Within B3LYP-D4/C-PCM, the GaP model cluster Ga(OH)2(H2O)-PH2 at the second transition state of its gallium–phosphorus bond scission by HF in aqueous medium (no further explicit waters, etchant at 1 mol/L, a path on which the metal first binds the new group; at this point: 2 H transfers) is found to have a Ga–P_LG distance (LG: leaving group) of 2.365 Å and an imaginary-mode frequency νi (magnitude) of 1252 cm⁻¹.
Within B3LYP-D4/C-PCM, the first-formed intermediate in the aqueous reaction of HF2⁻ with the GaP model cluster Ga(OH)2(H2O)-PH2 that breaks the gallium–phosphorus bond (3 further explicit waters, etchant at 1 mol/L, a path on which the metal first binds the new group; at this point: with the bond whole and a new group other than water on the metal) is found to have a Ga–P_LG distance (LG: leaving group) of 2.330 Å, a Ga–F distance to the incoming group of 1.855 Å and an entering group–reaction centre–leaving group bond angle of 113 degrees.
the first saddle point along the Ga–P bond-breaking path for Ga(OH)2(H2O)-PH2 (GaP cluster model) + H2O in the aqueous phase (2 further explicit waters, in pure water, hydrolysis; at this point: H transfer) was studied in B3LYP-D4/C-PCM, where its Ga–P_LG distance (LG: leaving group) equals 2.375 Å and its imaginary-mode frequency νi (magnitude) equals 1180 cm⁻¹.
Within B3LYP-D4/C-PCM, the first intermediate in the aqueous oxidation of the Ga-P bond of Ga(OH)2(H2O)-PH2 (a cluster model of GaP) by H2O2 (3 further explicit waters, etchant at 1 mol/L, multistep oxidation; at this point: with the bond whole and no new group other than water on the metal after the oxidant has split) is found to have a Ga–P_LG distance (LG: leaving group) of 2.421 Å.
the second activated complex formed when an aqueous HF2⁻ ion cleaves the gallium–phosphorus bond of the GaP model compound Ga(OH)2(H2O)-PH2 (3 further explicit waters, etchant at 1 mol/L, a path on which the metal first binds the new group; at this point: H transfer) was studied in B3LYP-D4/C-PCM, where its Ga–P_LG distance (LG: leaving group) equals 2.364 Å and its imaginary-mode frequency νi (magnitude) equals 655 cm⁻¹.
the third transition state in the aqueous cleavage of the Ga-P bond of Ga(OH)2(H2O)-PH2 (a cluster model of GaP) by HF (4 further explicit waters, etchant at 1 mol/L, a path on which the metal first binds the new group; at this point: Ga-P breaks) was studied in B3LYP-D4/C-PCM, where its Ga–P_LG distance (LG: leaving group) equals 3.055 Å and its imaginary-mode frequency νi (magnitude) equals 50 cm⁻¹.